First-principles data

Ti<sub>4</sub>Ru<sub>3</sub>Cu<sub>3</sub> [P2<sub>1</sub>/m]
functional: r2SCAN meta-GGA
density of states at the Fermi energy: 0.30 per eV per atom